Simulation summary

CaBe2Ge2-type SrPt2As2 / DFT (r2SCAN) / cell volume per atom 20 Å³ per atom
Sr2GeP4 (P-4c2) / DFT (r2SCAN) / cell volume per atom 26 Å³ per atom
AgCuF4 (P2_1/c) / r2SCAN+rVV10 / cell volume per atom 12 Å³ per atom
LiCa2SiN3 (C2/m) / hybrid DFT (HSE06) / cell volume per atom 12 Å³ per atom